Calculated properties

Crystal	System	Theory	Remark	Result
amorphous SiO2 with 4.1 F per nm²	ligand transfer F* + Hacac → acac* + HF, which hands acac to a top Si atom (originally bonded to 3 O and 1 F), 1.45 nm² cell	ωB97M-V//r²SCAN+rVV10	r2SCAN+rVV10 missed its lab check on barriers; a higher saddle may lie on the way; one patch of a glass that a learned potential made	activation barrier (from the adsorbed state) 1.07 eV; transition-state energy (relative to the separated reactants) 0.38 eV; reverse barrier (from the adsorbed products) 0.24 eV; overall barrier (largest rise from any state to a later one, desorption included) 1.07 eV
β-Si3N4(0001) with 6.0 OH/nm² and 6.0 NH/nm²	reaction N-H* + HfI4 → N-HfI3* + HI, 1.50 nm² periodic slab model	optB88-vdW//r²SCAN+rVV10	r2SCAN+rVV10 missed its lab check on barriers; includes a surface proton's move; other bonds change too; the saddle may be that of another motion; the slab has a lower form	activation barrier (from the adsorbed state) 2.27 eV
Si0.5Ge0.5(100)-(2×1), with one H on each dimer atom	etch step (*Ge)2(*SiH)GeH + H(g) → (*Ge)(*SiH)GeH2 + *Ge• (H• breaking the Ge-Ge back bond), in-plane supercell area: 1.22 nm2	r²SCAN+rVV10	this method missed its lab check on barriers; no saddle was found; one random arrangement of the alloy; semilocal DFT tends to lower or remove radicals' barriers	activation barrier (from the start of the path) 0.00 eV
otherwise H-terminated Si(110)	reaction Br* + H* → HBr(g) (recombinative desorption) at two top atoms that surface each other across a trough (Si-Br and Si-H), 1.25 nm² simulation cell	RPBE//r²SCAN+rVV10	r2SCAN+rVV10 missed its lab check on barriers; no saddle was found	activation barrier 2.62 eV